hydroxylated α-Al2O3(0001), with 15.3 bridging OH per nm², In atom (in CH3In; bonded to C, and to 3 O of the surface) of the adsorbed product of the step O-H* + O-InMe2* → (O)2InMe* + CH4 (earlier: InMe3 binds at O-H and loses Me as CH4), coverage 0.73 per nm² by r2SCAN+rVV10 (remark: the product may have lower forms) -> interatomic distance between bonded In and C atoms 2.14 angstrom, minimum adsorbate–substrate bond length d(In–O) 2.01 angstrom, longest In–O bond length to the surface 2.15 angstrom, vertical offset Δz from the highest non-H atom of the pre-adsorption surface 1.1 angstrom